Simulation summary

| formula | symmetry | system | method | remark | result |
|---|---|---|---|---|---|
| tetragonal TaTiIr2Rh2Zn2 | #115 | m/n superlattice, m = 1, n = 1 | PBEsol | doubtful: the average over energy may be far from the value at the Fermi level itself, and can even change the other way | mean density of states in a window of roughly ±0.4 eV centred on EF 0.301 states/eV per atom |
| trigonal PdPt2NiSiGe | #156 | m/n superlattice, m = 1, n = 1 | vdW-DF-C09 | - | mean density of states in a window of roughly ±0.4 eV centred on EF 0.333 states/eV per atom |
| orthorhombic TaNi3AlGa | #47 | m/n superlattice, m = 1, n = 1 | r2SCAN-L | - | mean density of states in a window of roughly ±0.4 eV centred on EF 0.669 states/eV per atom |
| TaNbB3 | Amm2 | 1 + 1 superlattice | r²SCAN | - | mean density of states in a window of roughly ±0.4 eV centred on EF 0.260 states/eV per atom |
| orthorhombic Pd2AlCu | #51 | m/n superlattice, m = 2, n = 2 | HSE06 | - | mean density of states in a window of roughly ±0.4 eV centred on EF 0.197 states/eV per atom |
| rhombohedral NbVRu3Ge2 | #160 | m/n superlattice, m = 1, n = 1 | vdW-DF2 | - | mean density of states in a window of roughly ±0.4 eV centred on EF 0.241 states/eV per atom |
| tetragonal Sc2Ti2GaGe | #99 | m/n superlattice, m = 1, n = 1 | PBEsol+SOC | - | mean density of states in a window of roughly ±0.4 eV centred on EF 1.034 states/eV per atom; largest local magnetic moment (spin contribution) 0.236 μ_B; highest atom-resolved orbital moment mL in absolute value 0.004 μ_B |
| tetragonal TaNbCo | #125 | m/n superlattice, m = 2, n = 2 | HSE06 | - | mean density of states in a window of roughly ±0.4 eV centred on EF 0.662 states/eV per atom |
| LaCuAu2 | Cmcm | - | WC | - | mean density of states in a window of roughly ±0.4 eV centred on EF 0.478 states/eV per atom |
| tetragonal ordered Zr2Si0.5Ge0.5 | #125 | m/n superlattice, m = 1, n = 1 | LDA | - | mean density of states in a window of roughly ±0.4 eV centred on EF 0.595 states/eV per atom |
| hexagonal TiN | #189 | - | rSCAN | - | mean density of states in a window of roughly ±0.4 eV centred on EF 0.661 states/eV per atom |
| tetragonal Cu3In | #139 | - | r2SCAN+D3(BJ) | - | mean density of states in a window of roughly ±0.4 eV centred on EF 0.269 states/eV per atom |
| monoclinic SrO4 | #10 | - | PBEsol | doubtful: a reported test of magnetic order or of stability may not show what is said of it | mean density of states in a window of roughly ±0.4 eV centred on EF 1.055 states/eV per atom |
| trigonal HfRh2P2 | #164 | - | r²SCAN | - | mean density of states in a window of roughly ±0.4 eV centred on EF 0.468 states/eV per atom |
| hexagonal TiAlB4 | #191 | m/n superlattice, m = 2, n = 2 | PBEsol | - | mean density of states in a window of roughly ±0.4 eV centred on EF 0.203 states/eV per atom |
| monoclinic BaNiPdGa | #10 | m/n superlattice, m = 1, n = 1 | r²SCAN | - | mean density of states in a window of roughly ±0.4 eV centred on EF 0.526 states/eV per atom |